Computed values

We ran ωB97M-V/SMD//B3LYP-D4 on the 2nd TS of Zr-O scission in ZrO2 wet etching (etchant HF, water solvent, cluster model Zr(OH)3-OZr(OH)3) (4 further explicit waters, etchant at 1 mol/L, a path on which the metal first binds the new group; at this point: 2 H transfers) and found that its Zr-O Wiberg bond order (bond to the leaving group) is 0.58, its central Zr atomic charge (IAO) is 1.75 e and its IAO-derived partial atomic charge on the O being displaced is -0.85 e.